First-principles data

low-density a-InGaZnO4 (ρ = 5.24 g/cm³), In atom (bonded to 6 O; 3.51 Å from the defect) at interstitial H (charge +1; as a hydroxyl; nearest metals Ga at 2.3 Å, Zn at 2.6 Å, Zn at 2.8 Å, Ga at 3.3 Å and In at 3.5 Å) by LAK on r2SCAN geometries (remark: such values missed their lab check, which had only other elements; a learned potential made the glass) → C_Q (e²qQ/h) of ¹¹⁵In 234 MHz